{"formula": "bare W(110)", "case": "reaction Mo(NtBu)2(NMe2)2 → Mo(NtBu)(NMe2)2* + NtBu* (Mo(NtBu)2(NMe2)2 = bis(tert-butylimido)bis(dimethylamido)molybdenum) at a full inhibitor layer of aniline (bound by aniline → C6H6N* + ½ H2; 2.0 per nm²), 1.48 nm² cell, gas at 10 Pa", "xc": "transition-state theory on r²SCAN+rVV10", "remark": "not checked against measurements; an unconfirmed saddle; with estimated vibrations", "log10 of the site-normalised net rate (s⁻¹) at 150 °C, parallel reactions not considered": -21.6, "log10 of the site-normalised net rate (s⁻¹) at 250 °C, parallel reactions not considered": -18.8, "log10 of the site-normalised net rate (s⁻¹) at 350 °C, parallel reactions not considered": -16.8}
{"formula": "a-Al2O3 with an OH site density of 7.2 sites/nm²", "case": "reaction O-[C3H9Si]* + MoF6 → O-MoF5* + [C3H9Si]F at a full inhibitor layer of (dimethylamino)trimethylsilane (bound by SiMe3(NMe2) + H* → SiC3H9* + C2H7N; 2.7 per nm²), 1.11 nm² cell, gas at 10 Pa", "xc": "transition-state theory on HSE06-D3(BJ)//r²SCAN+rVV10", "remark": "not checked against measurements; one patch of a glass that a learned potential made; the slab has a lower form; with estimated vibrations", "log10 of the site-normalised net rate (s⁻¹) at 250 °C, parallel reactions not considered": -9.0, "log10 of the site-normalised net rate (s⁻¹) at 400 °C, parallel reactions not considered": -7.3, "log10 of the site-normalised net rate (s⁻¹) at 550 °C, parallel reactions not considered": -6.1}
{"formula": "TiN(100) (clean surface)", "case": "reaction [C4H9S]* + ZrCl4 → Cl* + [C4H9S]ZrCl3* at a full inhibitor layer of butanethiol (bound by BuSH → C4H9S* + ½ H2; 5.6 per nm²), less one molecule per cell,, 1.78 nm² cell, gas at 10 Pa", "xc": "transition-state theory on rev-vdW-DF2//r²SCAN+rVV10", "remark": "not checked against measurements; from a constrained structure, not a true saddle; in the adsorbed product the ligand only bridges to the surface; its electronic state is in doubt; other bonds change too; the reference layer relaxed to a lower form; with estimated vibrations", "log10 of the site-normalised net rate (s⁻¹) at 150 °C, parallel reactions not considered": -12.8, "log10 of the site-normalised net rate (s⁻¹) at 250 °C, parallel reactions not considered": -10.6, "log10 of the site-normalised net rate (s⁻¹) at 350 °C, parallel reactions not considered": -9.1}
{"formula": "a-TiO2 with an OH site density of 4.1 sites/nm²", "case": "reaction MoCl5 → MoCl4* + Cl* at a full inhibitor layer of bis(dimethylamino)dimethylsilane (bound by SiMe2(NMe2)2 + H* → SiC4H12N* + C2H7N; 2.0 per nm²), less one molecule per cell,, 1.46 nm² cell, gas at 10 Pa", "xc": "transition-state theory on HSE06-D3(BJ)//r²SCAN+rVV10", "remark": "not checked against measurements; a product has no bond to the surface, and might desorb; from a constrained structure, not a true saddle; one patch of a glass that a learned potential made; the product can fall back, so it assumes a further step that takes 1 s; with estimated vibrations", "log10 of the site-normalised net rate (s⁻¹) at 250 °C, parallel reactions not considered": 3.5, "log10 of the site-normalised net rate (s⁻¹) at 400 °C, parallel reactions not considered": 1.4, "log10 of the site-normalised net rate (s⁻¹) at 550 °C, parallel reactions not considered": -1.4}
{"formula": "bare C54-TiSi2(001)", "case": "reaction Hf(NMe2)4 → Hf(NMe2)3* + NMe2* (Hf(NMe2)4 = tetrakis(dimethylamido)hafnium) at a full inhibitor layer of acetylacetone (enol) (bound by Hacac → C5H7O2* + H*; 2.6 per nm²), 1.57 nm² cell, gas at 10 Pa", "xc": "transition-state theory on optB88-vdW//r²SCAN+rVV10", "remark": "not checked against measurements; no saddle was found; the product can fall back, so it assumes a further step that takes 1 s; the products lie above the transition state; the slab has a lower form; with estimated vibrations", "log10 of the site-normalised net rate (s⁻¹) at 150 °C, parallel reactions not considered": -45.7, "log10 of the site-normalised net rate (s⁻¹) at 250 °C, parallel reactions not considered": -40.6, "log10 of the site-normalised net rate (s⁻¹) at 350 °C, parallel reactions not considered": -37.1}
{"formula": "amorphous Si3N4 with 4.3×10¹⁴ cm⁻² NH2 and 4.3×10¹⁴ cm⁻² NH", "case": "reaction N-H* + RuCp2 → N-Ru(C5H5)* + CpH (RuCp2 = bis(cyclopentadienyl)ruthenium) at a full inhibitor layer of butanal (bound by butanal → C4H8O*; 0.9 per nm²), 1.16 nm² cell, gas at 10 Pa", "xc": "transition-state theory on rev-vdW-DF2//r²SCAN+rVV10", "remark": "not checked against measurements; its edge-sharing tetrahedra may be unusually reactive; one patch of a glass that a learned potential made; the slab has a lower form; with estimated vibrations", "log10 of the site-normalised net rate (s⁻¹) at 150 °C, parallel reactions not considered": -19.9, "log10 of the site-normalised net rate (s⁻¹) at 250 °C, parallel reactions not considered": -15.9, "log10 of the site-normalised net rate (s⁻¹) at 350 °C, parallel reactions not considered": -13.4}
{"formula": "a-SiO2 with an OH site density of 4.1 sites/nm²", "case": "reaction Ru(tmm)(CO)3 → Ru(tmm)(CO)2* + CO (Ru(tmm)(CO)3 = tricarbonyl(trimethylenemethane)ruthenium) at a full inhibitor layer of (tert-butyl)(dimethylamino)dimethylsilane (bound by SiMe2(tBu)(NMe2) + H* → SiC6H15* + C2H7N; 2.1 per nm²), less one molecule per cell,, 1.45 nm² cell, gas at 10 Pa", "xc": "transition-state theory on r²SCAN+rVV10", "remark": "not checked against measurements; one patch of a glass that a learned potential made; the slab has a lower form; with estimated vibrations", "log10 of the site-normalised net rate (s⁻¹) at 150 °C, parallel reactions not considered": -15.7, "log10 of the site-normalised net rate (s⁻¹) at 250 °C, parallel reactions not considered": -13.0, "log10 of the site-normalised net rate (s⁻¹) at 350 °C, parallel reactions not considered": -11.2}
{"formula": "Cu (111), bare", "case": "reaction Ru(dmbd)(CO)3 → Ru(dmbd)(CO)2* + CO* (Ru(dmbd)(CO)3 = tricarbonyl(2,3-dimethylbutadiene)ruthenium) at a full inhibitor layer of acetic acid (bound by AcOH → C2H3O2* + ½ H2; 6.7 per nm²), 1.48 nm² cell, gas at 10 Pa", "xc": "transition-state theory on optB88-vdW//r²SCAN+rVV10", "remark": "not checked against measurements; a higher saddle may lie on the way; a product has no bond to the surface, and might desorb; a surface atom is drawn up, over an unknown barrier; from a constrained structure, not a true saddle; the product can fall back, so it assumes a further step that takes 1 s; with estimated vibrations", "log10 of the site-normalised net rate (s⁻¹) at 150 °C, parallel reactions not considered": -32.2, "log10 of the site-normalised net rate (s⁻¹) at 250 °C, parallel reactions not considered": -29.2, "log10 of the site-normalised net rate (s⁻¹) at 350 °C, parallel reactions not considered": -27.2}
{"formula": "Ru (0001), bare", "case": "reaction [C2H5O]* + Ru(EtCp)2 → EtCp* + [C2H5O]Ru(EtCp) (Ru(EtCp)2 = bis(ethylcyclopentadienyl)ruthenium) at a full inhibitor layer of ethanol (bound by EtOH → C2H5O* + ½ H2; 5.7 per nm²), 1.57 nm² cell, gas at 10 Pa", "xc": "transition-state theory on optB88-vdW//r²SCAN+rVV10", "remark": "not checked against measurements; from a constrained structure, not a true saddle; the separated products may be too high; the top may be a constrained point on the way into the layer; with estimated vibrations", "log10 of the site-normalised net rate (s⁻¹) at 150 °C, parallel reactions not considered": -28.1, "log10 of the site-normalised net rate (s⁻¹) at 250 °C, parallel reactions not considered": -22.3, "log10 of the site-normalised net rate (s⁻¹) at 350 °C, parallel reactions not considered": -18.8}
{"formula": "a-Ta2O5 with an OH site density of 4.7 sites/nm²", "case": "reaction [C4H9S]* + Hf(NMe2)4 → NMe2* + [C4H9S]Hf(NMe2)3 (Hf(NMe2)4 = tetrakis(dimethylamido)hafnium) at a full inhibitor layer of butanethiol (bound by BuSH + OH* → C4H9S* + H2O; 3.1 per nm²), 1.27 nm² cell, gas at 10 Pa", "xc": "transition-state theory on rev-vdW-DF2//r²SCAN+rVV10", "remark": "not checked against measurements; no saddle was found; one patch of a glass that a learned potential made; the adsorbed product is only the whole precursor, with a bridging ligand; the products lie above the transition state; the slab has a lower form; with estimated vibrations", "log10 of the site-normalised net rate (s⁻¹) at 150 °C, parallel reactions not considered": 3.9, "log10 of the site-normalised net rate (s⁻¹) at 250 °C, parallel reactions not considered": 3.8, "log10 of the site-normalised net rate (s⁻¹) at 350 °C, parallel reactions not considered": 3.7}
{"formula": "wurtzite CoO(0001) with 5.7 bridging OH per nm² (a model of cobalt's native oxide)", "case": "reaction [C5H7O2]* + Ru(tmm)(CO)3 → [C5H7O2]Ru(tmm)(CO)2* + CO (Ru(tmm)(CO)3 = tricarbonyl(trimethylenemethane)ruthenium) at a full inhibitor layer of acetylacetone (enol) (bound by Hacac + OH* → C5H7O2* + H2O; 2.8 per nm²), less one molecule per cell,, 1.40 nm² cell, gas at 10 Pa", "xc": "transition-state theory on r²SCAN+rVV10", "remark": "not checked against measurements; a higher saddle may lie on the way; other bonds change too; with estimated vibrations", "log10 of the site-normalised net rate (s⁻¹) at 150 °C, parallel reactions not considered": -26.2, "log10 of the site-normalised net rate (s⁻¹) at 250 °C, parallel reactions not considered": -21.4, "log10 of the site-normalised net rate (s⁻¹) at 350 °C, parallel reactions not considered": -18.1}
{"formula": "Mo (110), bare", "case": "reaction [C4H10O3P]* + Ru(tmm)(CO)3 → [C4H10O3P]Ru(tmm)(CO)2* + CO (Ru(tmm)(CO)3 = tricarbonyl(trimethylenemethane)ruthenium) at a full inhibitor layer of butylphosphonic acid (bound by BuPO3H2 → PC4H10O3* + ½ H2; 5.9 per nm²), less one molecule per cell,, 1.54 nm² cell, gas at 10 Pa", "xc": "transition-state theory on rev-vdW-DF2//r²SCAN+rVV10", "remark": "not checked against measurements; from a constrained structure, not a true saddle; the final products' energy is unknown; the reference layer relaxed to a lower form; with estimated vibrations", "log10 of the site-normalised net rate (s⁻¹) at 150 °C, parallel reactions not considered": -61.8, "log10 of the site-normalised net rate (s⁻¹) at 250 °C, parallel reactions not considered": -50.5, "log10 of the site-normalised net rate (s⁻¹) at 350 °C, parallel reactions not considered": -42.8}